Simulation summary

| crystal | space group | case | theory | D(E) averaged from about 0.4 eV below to about 0.4 eV above EF [states/eV per atom] |
|---|---|---|---|---|
| TiAl2 | Cmmm | lithium at the aluminum position (site 1 of 3), 1/24 substitution | HSE03 | 0.407 |
| Ta3Mo5 | Cmmm | - | vdW-DF-cx | 0.571 |